Simulation summary

According to r2SCAN ΔSCF, the nearest metal to an H on metal at interstitial H (charge -1) in amorphous In-Ga-O with In:Ga = 1:5 (remark: not checked against measurements; a learned potential made the glass; some sites include a lasting rearrangement of the glass; most sites probably have a lower form) has a 1σ spread of the Ga 2p core-level binding-energy shift over 8 sites where that atom is Ga of 0.11 eV.
According to RPBE//rev-vdW-DF2, the reaction Mo(CH2CHCH2)Cp(CO)2* → Mo(CH2CHCH2)(CO)2* + (Cp)* on Mo(110) precovered with 4.6 H per nm² (simulation cell of 1.75 nm² in the surface plane) (remark: a bond is so stretched that an adsorbate may be little more than its pieces; an adsorbed state may be short-lived; DFT didn't follow the whole path) has an activation barrier relative to the adsorbed reactant of 2.15 eV.
According to DD-PBE0 on HSE06 geometries, a silicon monovacancy in zircon-type hafnium orthosilicate (charge 0, spin 1, about C1 symmetry, nucleus: O with 1 Si at 1.63 Å and 2 Hf at 2.15 to 2.23 Å, 3.28 Å from the atom with the most spin) (remark: a lower, rearranged state exists; the state is in doubt; the sign means little, as η is near 1) has an oxygen-17 quadrupole coupling constant (QCC) of -2.62 MHz.
According to r2SCAN ΔSCF on r2SCAN+rVV10 geometries, a Sn atom (bonded to 4 Cl, and to N of the surface) of intact adsorbed SnCl4 on Si<sub>3</sub>N<sub>4</sub>(0001) (β phase, NH<sub>2</sub>: 6.0 nm⁻², NH: 6.0 nm⁻²) (adsorbed at an areal density of 0.67/nm²) (remark: not checked against measurements; less sure, as electrons probably drifted into a level that the hole pulls down) has a Sn 3d5/2 XPS peak shift in binding energy, referenced to Sn with 4 bonded Cl neighbours in SnCl<sub>4</sub> vapour of -3.17 eV and a final-state component ΔE<sub>final</sub> of the Sn 3d5/2 shift from Sn bonded to 4 Cl in SnCl<sub>4</sub> gas of -1.17 eV.
According to r²SCAN, the recoil ejection of SiF3 from the surface of initially bare Si(100), with buckled dimers (p(2×2)), then modified (added F: 16.9 per nm²) (kick along the outward normal to the group SiF3 as a whole, which has 1 Si-Si bond to the surface and whose Si lies 0.67 Å below the highest atom, 1.18 nm² cell at 0 K) (remark: Bader's method divides the host's own bonds unreliably) has a q(Si) of the kicked atom (Bader partitioning, before recoil) of 2.33 e and an average QTAIM charge of the Si atoms directly bonded to it before the impulse of 0.25 e.
According to RPBE//rev-vdW-DF2, the reaction MoF5* + Si* → MoF4* + SiF* on Si-terminated hexagonal MoSi2(10-11) (remark: the surface itself rearranges; further bonds break past the saddle) has an E<sub>act</sub> vs. separately adsorbed reactants of 1.00 eV.
According to rev-vdW-DF2//r2SCAN+rVV10, the reaction O(surface) + Br2(g) → 2 Br(surface) + 1/2 O2(g) on initially bare monoclinic ZrO2(-111), after replacing 6.8 O per nm² by 2 Br each (1.33 nm² cell) (remark: not checked against measurements; a rebuilt layer, which a real surface needn't reach) has an average reaction energy from zero to this coverage of 0.96 eV.
According to HSE06 ΔSCF on r2SCAN geometries, an O atom (neighbours Ga at 1.80 Å (which has 3 O), Zn at 2.20 Å (5 O), In at 2.22 Å (5 O), In at 2.40 Å (6 O); 2.51 Å from the defect) at an O vacancy (charge +2; the missing O was bonded to 2 In, 1 Ga and 1 Zn; nearest metals Ga at 2.2 Å, In at 2.3 Å, In at 2.6 Å, Zn at 3.7 Å and Zn at 3.7 Å) in amorphous InGaZnO4 of low density (5.53 g/cm³) (remark: not checked against measurements; a learned potential made the glass; includes a lasting rearrangement of the glass; without the cell's charged background, about 0.2 eV higher per unit of positive charge) has a XPS chemical shift ΔE<sub>b</sub> of the O 1s level relative to its mean in the defect-free film of 0.69 eV.
According to harmonic transition-state theory on RPBE//rev-vdW-DF2, Al(CH<sub>2</sub>CHCH<sub>2</sub>)Cl<sub>2</sub>* dissociation to Al(CH<sub>2</sub>CHCH<sub>2</sub>)Cl* + Cl* on the IrAl(110) surface exposing both Al and Ir has a log10 k<sub>fwd</sub> (s⁻¹) at 200 °C of 10.4, a log10 k<sub>fwd</sub> (s⁻¹) at 300 °C of 10.8, a log10 k<sub>fwd</sub> (s⁻¹) at 400 °C of 11.1, a log10 of the reverse reaction rate per site in s⁻¹ at unit coverages and 300 °C of 10.8 and a log10 of the probability of reaction per surface impingement from the gas at 300 °C of 0.0.
According to ωB97X-D3(BJ), the conversion of CuCl(g) and SiH<sub>3</sub>(g) into Cu(g) and SiH<sub>3</sub>Cl(g) via abstraction has a reaction entropy ΔS<sub>r</sub> (298 K, 1 bar) of -37.6 J/(mol K) and a ΔZPVE from reactants to products of 11.0 kJ/mol.
According to HSE, an adatom of O on free-standing puckered monolayer SnS (remark: such sites, shapes and spins missed their lab check) has a vertical height of O above the outermost atomic layer of the monolayer, charge state +1 of 1.25 Å, a Bader charge of O for the defect in charge state +1 of -1.25 e, a M<sub>tot</sub> (spin only, q = 0) of 0.0 Bohr magnetons, a d<sub>min</sub>(O–Sn) in charge state 0 of 1.92 Å, a vertical height of O above the outermost atomic layer of the monolayer, charge state 0 of 1.27 Å and a Bader charge of O for the defect in charge state 0 of -1.26 e.
At the LAK level, TiRh3 (Pm-3m) (r2SCAN structure) shows a G/A (ballistic) across (001) of 1.03 ×10¹⁵ S/m², a G/A (ballistic) across (110) of 1.02 ×10¹⁵ S/m² and a G/A (ballistic) across (111) of 1.05 ×10¹⁵ S/m².
At the r2SCAN with HSE06 band edges level, ruthenium replacing gallium in CuAu-ordered GaAlAs<sub>2</sub> (alloy with ordered site occupancies) shows a highest stable defect charge state of 1 e.
At the HSE level, oxygen replacing carbon neighboring hydrogen in an interstitial position in 4H-carborundum (4H polytype, charge 0, spin 1/2, on the quasi-cubic site of C, about C1 symmetry, nucleus: Si with 1 H at 1.74 Å and 3 C at 1.86 to 1.89 Å, with the most spin) (remark: this charge is never the stable one; the isotropic part lacks core polarization) shows a smallest-magnitude principal value of the ²⁹Si hyperfine tensor of -388 MHz, an intermediate-magnitude principal value of the ²⁹Si hyperfine tensor of -391 MHz and a largest-magnitude principal component of A(²⁹Si) of -535 MHz.
At the ωB97X-D3(BJ) level, the transition state of the gas-phase ligand exchange Ru(C2H5)Cp(CO)2 + AlCl3 → RuCpCl(CO)2 + Al(C2H5)Cl2 (singlet path) shows a modulus of the imaginary frequency ω‡ of 170 1/cm and a Hirshfeld partial charge summed over the first reactant's atoms of 0.45 e.
At the r2SCAN+rVV10 level, the reaction 2 Sb (top layer) → Sb2(g) + a dimer vacancy (desorption of a group V dimer) at the two atoms of one dimer (bare Sb and bare Sb) on clean Si(001)-2×1, strained by −3.0% in its plane, with its top layer of Sb (2.22 nm² slab cell) (remark: not checked against measurements; for the first to leave a perfect terrace) shows an activation energy of 3.01 eV, a reverse activation energy from the adsorbed products of 0.19 eV and a ΔE‡_overall, largest rise from any state to a subsequent one, desorption step included of 3.66 eV.
According to r²SCAN, Si substituting for Ni at the Σ5 (210)[001] symmetric tilt grain boundary in fluorite NiSi2 (substituting for Ni on the boundary plane, one antisite atom per 1.30 nm²) (remark: not checked against measurements) has a segregation energy relative to a substitutional site in bulk NiSi<sub>2</sub> (negative = favorable segregation) of -0.87 eV.
According to r2SCAN ΔSCF on r2SCAN+rVV10 geometries, a Cl atom (in C3H7Cl2Si; bonded to Si, and to Hf of the surface; one of 2 alike) of the adsorbed product of the step O-H* + Si(nPr)Cl3 → O-Si(nPr)Cl2* + HCl on surface-hydroxylated m-HfO<sub>2</sub>(-111) (2.3 OH_t and 2.3 OH_br per nm²) (adsorbed at an areal density of 0.76/nm²) (remark: not checked against measurements; the product may have lower forms) has a core-level Cl 2p3/2 binding-energy shift (relative to Cl bonded to Si in gaseous Si(nPr)Cl3) of -2.15 eV, an initial-state part of the Cl 2p3/2 shift (relative to Cl bonded to Si in gaseous Si(nPr)Cl3) of -0.65 eV and a final-state (screening) part of the Cl 2p3/2 shift (relative to Cl bonded to Si in gaseous Si(nPr)Cl3) of -1.50 eV.
According to HSE06 on r2SCAN+rVV10 geometries, a vacuum-separated Hf<sub>0.5</sub>Zr<sub>0.5</sub>O<sub>2</sub> (001) slab containing 4 cation planes and constructed from the tetragonal structure (space group P42/nmc) (Miller indices referred to a 3.6 × 3.6 × 5.2 Å cell, alternating Hf and Zr planes, 2 H<sub>2</sub>O adsorbed per 26 Å² cell on each surface) (remark: not checked against measurements) has a parent bulk phase energy with the monoclinic (P21/c) bulk set to zero of 124.3 meV per cation.
According to r2SCAN+rVV10//rev-vdW-DF2, the bond-breaking step (CH<sub>3</sub>)<sub>3</sub>CNH<sub>2</sub>* → CH<sub>3</sub>C(CH<sub>2</sub>)(CH<sub>3</sub>)NH<sub>2</sub>* + hydrogen adatom on rhodium (111) with a preadsorbed NH density of 7.9 nm⁻² (simulation cell of 1.01 nm² in the surface plane) (remark: the same calculation in rev-vdW-DF2 missed its lab check on clean surfaces' barriers; the layer rearranges into a higher form than its reference, and a lower one may exist; the slab's lower magnetic state isn't used; it binds differently on the clean surface) has a TS energy shift, covered minus clean surface, gas-referenced of 1.78 eV.
According to rev-vdW-DF2//PBE0-D3(BJ), the gas-phase reaction Al(acac)Cl2 → Al(CH3)Cl2 + CH3C(O)CHCO (acac: acetylacetonate) (remark: not checked against measurements) has an enthalpy change for the reaction at 298 K of 339.6 kJ/mol.
According to r2SCAN+rVV10+SOC, Bi adatom on free-standing monolayer h-BN (remark: such values missed their lab check) has an ε(0/−1) − E<sub>v</sub> of 4.55 eV and an ε(0/-1) − E<sub>vac</sub> of -1.50 eV.
At the rev-vdW-DF2//r2SCAN+rVV10 level, the reaction HfCp(NMe2)3 → C11H22HfN3* + H* (by C-H scission; HfCp(NMe2)3 = (cyclopentadienyl)tris(dimethylamido)hafnium) at a full inhibitor layer of 2,2,6,6-tetramethyl-3,5-heptanedione (enol) (bound by Hthd → C11H19O2* + ½ H2; 1.3 per nm²), less one molecule per cell, on bare Cu(111) (1.48 nm² cell) (remark: not checked against measurements; the inhibitors move aside, over an unknown barrier) shows an E<sub>TS</sub> − E(separated reactants) of -0.50 eV, an E<sub>a</sub> from the adsorbed state of 0.70 eV and a change in transition-state energy due to the inhibitor (inhibited − uninhibited, most favorable site on each) of -0.16 eV.
According to dielectric-dependent range-separated hybrid r2SCAN, Ni on Se's site in free-standing monolayer 2H-MoSe2 (remark: a charge is only barely stable) has a ground-state charge for electron chemical potential at midgap of 0.00 e, a most positive thermodynamically stable charge of 1 e and a q<sub>min</sub> (stable charge states) of -2 e.